First-principles data

Within a collision-limit estimate on CCSD(T)//PBE0-D3(BJ) with Lindemann falloff, the gas-phase reaction WOCl4 → WCl4 + O (remark: not checked against measurements) is found to have a log10 of the upper limit to the rate constant in s⁻¹ at 300 °C in 100 Pa of N<sub>2</sub> of -36.2. An O atom (bonded to 3 Ga; 2.44 Å from the defect) at an O vacancy holding one H (charge +1; as H on metal; the missing O was bonded to 3 Ga; nearest metals Ga at 2.0 Å, Ga at 2.2 Å, Ga at 2.7 Å, Ga at 3.0 Å and Ga at 3.3 Å) in amorphous InGaO_x (In/Ga = 1/5) was studied in HSE06 on r²SCAN geometries (remark: such values missed their lab check; a learned potential made the glass; includes a lasting rearrangement of the glass), where its ¹⁷O quadrupolar coupling constant C_Q equals 5.47 MHz. Within ωB97M-V//ωB97X-D3(BJ), gaseous SBr⁺ (cation of: sulfur monobromide) is found to have a spin degeneracy of the electronic ground state of 3. The reaction O-GaEt2* + H2O → O-GaEt(OH)* + C2H6 (co-reactant's ligand exchange; following O-H* + GaEt3 → O-GaEt2* + C2H6; the grafted Ga is bonded to two O of the surface) on a-InGaZnO<sub>4</sub> with 6.9 OH/nm² (surface cell area 1.16 nm²) was studied in r²SCAN+rVV10 (remark: this method missed its lab check on barriers; a lower path may exist; one patch of a glass that a learned potential made; other bonds change too), where its transition-state energy relative to the adsorbed state equals 1.25 eV. Within r2SCAN, N_O in amorphous In-Ga-Zn-O (In:Ga:Zn = 3:1:2) (charge -1, as a nitride ion, with N bonded to Ga at 1.84 Å, Zn at 1.93 Å, Zn at 1.98 Å, In at 2.06 Å) (remark: a learned potential made the glass) is found to have a highest harmonic wavenumber of the defect with the host atoms frozen of 727 cm-1 and a net charge on that N (Bader partitioning) of -1.55 e. Within rev-vdW-DF2, the reaction Al(CH3CH(CH2)CH3)* + H* → Al* + CH3CH(CH3)CH3* on Al-terminated γ-TiAl(110) is found to have a length of the breaking Al-C bond in the transition state of 2.23 Å, a C···H distance in the TS geometry (bond making) of 1.52 Å, a ν‡ (magnitude of the imaginary frequency, fixed slab) of 1376 cm-1 and a zero-point energy contribution to the forward activation barrier of -0.04 eV. Within PBEsol (partly with r²SCAN force constants) + T-matrix, a N interstitial defect (N<sub>i</sub>) in 4H-silicon carbide (P6<sub>3</sub>mc, hexagonal) (4H polytype, neutral, 1 unpaired electron) (remark: not checked against measurements; leaves out scattering by the defect's spin or reorientation; from a small supercell, whose images affect the defect strongly) is found to have a ν<sub>res</sub> for phonon scattering of 5.2 THz. Si-alloyed polar Pca2₁ ZrO<sub>2</sub> with Si on 6.25% of cation sites (single-domain (001) epitaxial film at -3% in-plane biaxial strain, single Zr<sub>30</sub>Si<sub>2</sub>O<sub>64</sub> SQS, 1 ∥ long axis, 3 ∥ polarization defined relative to the fluorite phase) was studied in LDA (remark: not checked against measurements), where its piezoelectric tensor component e<sub>31</sub> equals -0.33 C/m2, its piezoelectric tensor component e<sub>32</sub> equals -1.87 C/m2, its piezoelectric tensor component e<sub>15</sub> equals 0.11 C/m2 and its piezoelectric tensor component e<sub>24</sub> equals 0.93 C/m2. Within PBEsol, a single Ir adatom on the Ir_0.75Cr_0.25 surface alloy on Ir(111) (alloyed in the top layer only) (remark: not checked against measurements; the added element's arrangement is assumed) is found to have a surface migration energy by the hopping mechanism, easiest direction of 0.816 eV. O on Te's site in α-GeTe (R3m) (with the pure elements as reservoirs) was studied in rev-vdW-DF2 with HSE06 band edges (remark: not checked against measurements), where its formation energy with the Fermi level at midgap equals -0.97 eV and its stable charge state q at midgap E<sub>F</sub> equals 0.00 e. the reaction SiHBr* → SiBr* + H* on W(110) was studied in harmonic transition-state theory on RPBE//rev-vdW-DF2, where its log₁₀ of the forward rate constant k<sub>f</sub> (s⁻¹) at 200 °C equals 13.0, its log₁₀ of the forward rate constant k<sub>f</sub> (s⁻¹) at 300 °C equals 13.0, its log₁₀ of the forward rate constant k<sub>f</sub> (s⁻¹) at 400 °C equals 13.0 and its log10 of the reverse rate coefficient in s⁻¹ per surface site at 300 °C, for unit coverages of the reacting species equals 8.9. Within PBE0-D3(BJ) on r²SCAN+rVV10 geometries, the reaction Hf-O + HF → Hf-F + H-O of one molecule with one Hf-O bond in amorphous HfAl2O5 (at one 2.12 Å bond picked as typical, with the attacked Hf bonded to 8 O, and the leaving O to 3 Hf at angles of 90° and 95° to the bond) (remark: the same calculation in r2SCAN+rVV10 missed its lab check on reaction energies; a learned potential made the glass; other bonds change too; the search is unsure in glasses with a metal; the molecule falls apart with no barrier) is found to have a product-state energy with the free molecule plus empty glass as the zero of energy (negative = more stable) of -0.32 eV.